Computed values

According to detailed balance with unit sticking on optB88-vdW//rev-vdW-DF2, Co(CO)$_{4}$ on the Co/Si-terminated (110) surface of CoSi$_{2}$ (remark: the same calculation in rev-vdW-DF2 missed its lab check on binding energies; a pose with a barely broken bond is lower; some starts fell apart, so it may be short-lived) has a log10 k$_{des}$(200 °C) in s⁻¹ of 0.9, a log10 k$_{des}$(300 °C) in s⁻¹ of 4.0 and a log10 k$_{des}$(400 °C) in s⁻¹ of 6.2.
According to detailed balance with unit sticking on rev-vdW-DF2, the Si-terminated TiSi(210) slab (bulk axes b < c < a) with adsorbed cyclic CH(SiI$_{3}$)CHCHCHCH (remark: this method missed its lab check on binding energies) has a log10 k$_{des}$(200 °C) in s⁻¹ of -4.5, a log10 k$_{des}$(300 °C) in s⁻¹ of -0.7 and a log10 k$_{des}$(400 °C) in s⁻¹ of 2.1.
According to detailed balance with unit sticking on rev-vdW-DF2, SiCl$_{3}$N(CH$_{3}$)$_{2}$ adsorbed on the Si-terminated C54 TiSi$_{2}$(111) surface (remark: this method missed its lab check on binding energies) has a log10 k$_{des}$(200 °C) in s⁻¹ of 11.2, a log10 k$_{des}$(300 °C) in s⁻¹ of 12.2 and a log10 k$_{des}$(400 °C) in s⁻¹ of 12.9.
According to detailed balance with unit sticking on rev-vdW-DF2, Al(EtCp)Cl2 adsorbed on Al/Ir-terminated IrAl(110) (remark: this method missed its lab check on binding energies) has a log10 k$_{des}$(200 °C) in s⁻¹ of -13.9, a log10 k$_{des}$(300 °C) in s⁻¹ of -8.1 and a log10 k$_{des}$(400 °C) in s⁻¹ of -4.0.